Computed values

Crystal; System; expt.; Functional; Electron effective mass [mₑ]
rhombohedral In2O3; under +1.5% shear between [1-100] and [0001]; unstrained In2O3 (Ia-3): electron mass = 0.3 m_e (density-of-states); PBEsol; 0.15